Computed values

21R-carborundum, uniaxially strained by +4.5% along [11̄00]; SevenNet-l3i5 (machine-learned potential); strain-induced change in total energy: 21.41 meV/atom; uniaxial stress σ (positive in tension): 14.80 GPa
HfGeO₄ (hafnium germanate) (Pmn2₁), +1.6% (001) biaxial strain, out-of-plane dimension fixed; PBEsol (remark: doubtful); strain-induced change in total energy: 7.227 meV/atom